DFT results

At the HSE06 on r2SCAN+rVV10 geometries level, substitutionally doped 2H-MoS<sub>2</sub> (P63/mmc, Cl on S, site fraction 6.25%, N_Cl = 2.3×10²¹ cm⁻³) (bulk vdW solid, neutral dopant array, undoped-host lattice parameters from r2SCAN+rVV10, site point group 3m, SOC off) (remark: not checked against measurements; another form is close in energy, and other methods may prefer it; the conduction band edge is ill-defined) shows a shift on doping of the fourth-lowest level into which the conduction band edge splits (majority spin) of 0.081 eV, a spectral weight of the fourth-lowest level into which the conduction band edge splits (majority spin) of 18 %, a shift on doping of the fifth-lowest level into which the conduction band edge splits (majority spin) of 0.379 eV and a spectral weight of the fifth-lowest level into which the conduction band edge splits (majority spin) of 8 %.